{"compound": "Lu-Ni-Al compound LuNiAl4", "space_group": "No. 63", "system": "r2SCAN structure, axes a < c < b", "method": "r2SCAN + SOC + Boltzmann transport with a constant mean free path", "remark": "the same calculation in r2SCAN missed its lab check; so anisotropic that a polycrystal's value can lie far from the mean", "single-band carrier concentration at 295 K from the absolute value of the mean RH [×10²² cm⁻³]": 2.80, "Hall mobility per nm of mean free path at 295 K [cm2/V·s]": 1.34}
{"compound": "indium gallium oxide (amorphous, 1 In per 5 Ga)", "system": "Ga atom (bonded to 5 O; 2.64 Å from the defect) at interstitial H (charge +1; as a hydroxyl; nearest metals Ga at 2.3 Å, Ga at 2.6 Å, Ga at 2.6 Å, Ga at 2.7 Å and Ga at 2.9 Å)", "method": "r2SCAN", "remark": "not checked against measurements; a learned potential made the glass; without the cell's charged background, about 0.2 eV higher per unit of positive charge; with the core hole its sign may differ", "initial-state chemical shift of the Ga 1s binding energy from its mean in the defect-free film [eV]": 0.29, "Ga 1s binding energy shift in the initial-state approximation, relative to the same atom without the defect [eV]": 0.35}
{"compound": "the gas-phase ion-pair formation e⁻ + CFCl2I → CFClI⁺ + Cl⁻ + e⁻", "method": "r2SCAN-D4//ωB97X-D3(BJ)", "remark": "not checked against measurements", "thermochemical threshold at 0 K [eV]": 7.33}
{"compound": "amorphous HfO2 with 6.7 OH per nm²", "system": "reaction C6H11O* + H2 → C6H12O + H* at a full inhibitor layer of 3-hexyne (bound by hexyne + H* → C6H11*; 2.5 per nm²), 1.19 nm² cell", "method": "rev-vdW-DF2//r2SCAN+rVV10", "remark": "r2SCAN+rVV10 missed its lab check on layers' densities and losses; a lower path may exist; one patch of a glass that a learned potential made; the reference surface relaxed to a lower form", "transition-state energy relative to the separated reactants [eV]": 1.42}
{"compound": "Mo(110)-(2×1)-O (0.5 ML, threefold hollow sites)", "system": "reaction RuO4 → RuO3* + O*, 1.12 nm² cell, gas at 10 Pa", "method": "transition-state theory on r2SCAN+rVV10", "remark": "this method missed its lab check on sticking probabilities; a higher saddle may lie on the way; includes a rearrangement of the surface; other bonds change too; the adsorbed molecule has a nearly broken bond; the product can fall back, so it assumes a further step that takes 1 s", "log10 of the site-normalized net reaction rate in s⁻¹ at 150 °C, with competing channels neglected": -2.3, "log10 of the site-normalized net reaction rate in s⁻¹ at 250 °C, with competing channels neglected": -1.8, "log10 of the site-normalized net reaction rate in s⁻¹ at 350 °C, with competing channels neglected": -1.4, "log10 of the site-normalized net reaction rate in s⁻¹ at 450 °C, with competing channels neglected": -1.2}
{"compound": "bare Ru(0001)", "system": "reaction TaCl5 → TaCl4* + Cl* at a full inhibitor layer of aniline (bound by aniline → C6H6N* + ½ H2; 1.9 per nm²), 1.57 nm² cell, gas at 10 Pa", "method": "transition-state theory on optB88-vdW//r2SCAN+rVV10", "remark": "not checked against measurements; a higher saddle may lie on the way; the inhibitors move aside, over an unknown barrier; the product can fall back, so it assumes a further step that takes 1 s; with estimated vibrations", "log10 of the site-normalized net reaction rate in s⁻¹ at 250 °C, with competing channels neglected": 3.5, "log10 of the site-normalized net reaction rate in s⁻¹ at 400 °C, with competing channels neglected": 2.9, "log10 of the site-normalized net reaction rate in s⁻¹ at 550 °C, with competing channels neglected": 2.1}
{"compound": "gas-phase reaction La(NEtMe)3 → LaH(NEtMe)2 + MeN=CHMe", "method": "ωB97M-V//PBE0-D3(BJ)", "remark": "not checked against measurements", "ΔH(298 K) of reaction [kJ mol⁻¹]": 169.6, "ΔGr at 298 K and 1 bar [kJ mol⁻¹]": 113, "ΔGr at 500 K and 1 bar [kJ mol⁻¹]": 72, "ΔGr at 700 K and 1 bar [kJ mol⁻¹]": 30}
{"compound": "a-InGaZnO4 obtained at a quenching rate of 270 K ps⁻¹", "system": "O atom (bonded to 2 Ga and 2 Zn at 1.84 to 2.33 Å), defect-free, quenched sample 6", "method": "r2SCAN", "remark": "such values missed their lab check; a learned potential made the glass", "¹⁷O NMR quadrupolar coupling parameter C_Q [MHz]": 2.97, "quadrupolar asymmetry": 0.46}
{"compound": "gaseous nBuNH2", "system": "name: butylamine", "method": "ωB97M-V without VV10//ωB97X-D3(BJ)", "permanent dipole moment [D]": 1.36, "static isotropic electronic polarizability α_iso [Å3]": 9.41}
{"compound": "gas-phase dissociative electron attachment e⁻ + ZnEt2(AsH3) → ZnEt(AsH3)⁻ (as loosely held pieces) + C2H5", "method": "ωB97M-V//ωB97X-D3(BJ)", "remark": "not checked against measurements", "thermochemical threshold at 0 K [eV]": 1.98}
{"compound": "bare NiSi(010), in the setting Pnma, whose b is the shortest axis", "system": "surface Ni atom (bonded to 4 Si, and to Ge of the adsorbate; 0.1 Å above the adsorbate-free surface's top heavy atom) beside reacted GeCl4 (split into Cl3Ge (on Ni and Si) and Cl (on Si)), coverage 0.89 per nm²", "method": "RPBE ΔSCF on r2SCAN+rVV10 geometries", "remark": "its lab check passed, but had no case like this; the thin slab distorts; the surface is metastable, as it has a lower form; other products may be lower", "Ni 2p3/2 CLS relative to the substrate component [eV]": -0.34}
{"compound": "GaN (gallium(III) nitride)", "space_group": "No. 186", "system": "ordered alloy formed by replacing 1 out of every 4 Ga atoms with Sc, wurtzite structure, neutral Ga3ScN4 cell of symmetry P3m1, Sc fills whole (0001) planes, in tension along [0001], other stresses relaxed", "method": "PBEsol", "remark": "not checked against measurements; earlier instabilities weren't tested", "ideal tensile strength (ITS, first local maximum in true stress) [GPa]": 29.7, "engineering tensile strain at peak stress [%]": 15, "relative change in ideal tensile strength (ITS) compared with the undoped material [%]": -11.5}
{"compound": "clean Ru(0001) vs. SiOCH modelled as methylated a-SiO2 with 2.8 Si-CH3/nm² and 1.4 OH/nm²", "system": "initial uptake of (1,3-cyclohexadiene)(p-cymene)ruthenium after the inhibitor bis(dimethylamino)dimethylsilane (100 Pa; a layer with a one-molecule gap in each cell wherever it stays, which leaves SiOCH with none), precursor at 10 Pa", "method": "transition-state theory on r2SCAN+rVV10 (no better than guessing on published processes)", "remark": "this method missed its lab check on sticking probabilities; first steps on ideal surfaces, not a film's selectivity; one patch of a glass that a learned potential made; the limits are for a further step that takes 1 s or no time; the slab may have a lower form; this approach missed its lab check on selectivity; uptake on Ru(0001) is rough; uptake on SiOCH may be too low", "lower limit of log10 r_uptake(Ru(0001)) − log10 r_uptake(SiOCH) at 150 °C": 6.9, "lower limit of log10 r_uptake(Ru(0001)) − log10 r_uptake(SiOCH) at 250 °C": 5.8, "lower limit of log10 r_uptake(Ru(0001)) − log10 r_uptake(SiOCH) at 350 °C": 5.0, "upper bound on log10 of the uptake-rate ratio, Ru(0001) to SiOCH, at 150 °C": 13.7, "upper bound on log10 of the uptake-rate ratio, Ru(0001) to SiOCH, at 250 °C": 12.6, "upper bound on log10 of the uptake-rate ratio, Ru(0001) to SiOCH, at 350 °C": 12.9}
{"compound": "α-cristobalite SiO2(101) with 4.9 F per nm²", "system": "etch step (*O)SiF3 + *Si-F → *O-*Si + SiF4(g) (SiF4 leaving, with a neighbour's F; once the site has reacted with 2 HF), 1.63 nm² cell", "method": "r2SCAN+rVV10", "Bader charge of the reacting O at the TS [e]": -1.68, "Bader charge of the reacting F at the TS [e]": -0.87}
{"compound": "CoSi (cobalt monosilicide)", "space_group": "No. 198", "system": "Ru_Co", "method": "r2SCAN", "remark": "not checked against measurements", "E_f − E_f,min for Ru sites, Co-rich limit bounded by zero native defect formation energy [eV]": 0.00, "E_f − E_f,min for Ru sites, Si-rich limit bounded by zero native defect formation energy [eV]": 0.00, "formation energy relative to the most stable Ru site, at the midpoint of the chemical potential range [eV]": 0.00}
{"compound": "c-elemental silicon", "system": "silicon vacancies, charge +2, no free-carrier scattering", "method": "PBEsol (partly with r2SCAN force constants) + T-matrix and Boltzmann transport", "remark": "the same calculation in r2SCAN missed its lab check on dopants that give free carriers; the change in the bonds probably reaches beyond the atoms calculated; from a small supercell, whose images affect the defect strongly; a lower structure may have been missed; this charge state may not be the stable one; rough, as an atom is too loosely held to be harmonic; sensitive to a small gap between the defect's levels", "300 K lattice thermal conductivity at a defect density of 1E17 cm-3 [W/mK]": 129, "lattice thermal conductivity (LTC) with 1 × 10^18 defects/cm^3 at T = 300 K [W/mK]": 117, "phonon thermal conductivity at 300 K and a defect density of 1 × 10¹⁹ cm⁻³ [W/mK]": 84.4, "lattice thermal conductivity κL (300 K, 1e20 defects/cm³) [W/mK]": 37.8}
{"compound": "initially unpassivated copper (100) surface with iodine adsorbed to an areal density of 1.0 atoms/nm²", "system": "reaction I(g) → I(surface), 1.01 nm² cell", "method": "r2SCAN+rVV10", "remark": "this method missed its lab check", "mean reaction energy between zero coverage and this coverage [eV]": -3.30}
{"compound": "non-crystalline In–Ga–Zn oxide with [In]:[Ga]:[Zn] = 1:1:2", "system": "O atom (bonded to 2 In and 2 Zn; 2.66 Å from the defect) at an O vacancy (charge 0; the missing O was bonded to 3 In and 1 Zn; nearest metals In at 1.8 Å, Zn at 1.8 Å, In at 2.2 Å, In at 2.9 Å and Zn at 3.7 Å)", "method": "r2SCAN", "remark": "such values missed their lab check; a learned potential made the glass", "¹⁷O NMR quadrupolar coupling parameter C_Q [MHz]": -3.20, "quadrupolar asymmetry": 0.60}
{"compound": "interstitial C at the (211) twin boundary in θ-CuAl2", "system": "one solute atom per 0.74 nm²", "method": "r2SCAN", "remark": "not checked against measurements", "free-surface minus interface segregation energy per solute atom (Rice-Wang, negative = embrittling), with the solute at its as-cleaved surface site [eV]": -0.11, "ΔW_sep (solute at its as-cleaved surface site) [J/m^2]": -0.02, "ΔEFS, interstitial solute from bulk CuAl2 to the cleaved surface, solute not relocated after cleavage (negative if bound) [eV]": -0.31}
{"compound": "gaseous AlOCl", "system": "name: chlorooxoaluminium", "method": "ωB97M-V//ωB97X-D3(BJ)", "E(cation//cation) − E(cation//neutral) [eV]": -0.26, "negative-ion energy change on relaxing from the neutral's geometry [eV]": -0.66}
{"compound": "zinc-blende aluminium phosphide", "space_group": "No. 216", "system": "Si_P, charge -1, no free-carrier scattering, 1e20 defects/cm³", "method": "r2SCAN + T-matrix and Boltzmann transport", "remark": "this method missed its lab check on dopants that give free carriers; the defect's scattering is probably a little low; the change in the bonds probably reaches beyond the atoms calculated", "phonon thermal conductivity at 300 K with defect-induced force-constant changes but no mass difference [W/mK]": 88.8}
{"compound": "one Ga atom on free-standing monolayer h-BN with a four-atom hole (one B and its three neighbours)", "system": "at the transition state for passing through", "method": "r2SCAN+rVV10", "remark": "the top is a crossing of two electronic states", "distance from the sheet's mid-plane [angstrom]": 0.00, "Bader charge of Ga [e]": 0.28, "local magnetic moment on the Ga atom from Hirshfeld partitioning [μB]": 0.32, "net spin magnetization [μB]": 1, "shortest Ga-B distance [angstrom]": 2.33, "deformation energy of the sheet [eV]": 0.26}
{"compound": "N dangling bond (backed by three Ga) with added H near the interface of Al2O3 on GaN(0001)", "system": "1.3 Å into the GaN from interface 2, the N face, (000-1), of GaN against Al2O3", "method": "HSE06", "remark": "one site in one model; a lower structure may be missing; not checked against measurements", "ΔE(passivation) with H2 molecules as the source or sink of atoms, for εF at midgap in GaN (negative values exothermic) [eV]": -2.30}
{"compound": "Ir (iridium)", "space_group": "No. 225", "system": "P_i", "method": "LAK + defect scattering theory", "remark": "spin-orbit coupling would change it", "specific residual resistivity (dilute limit) [μΩ cm per at.%]": 4.94}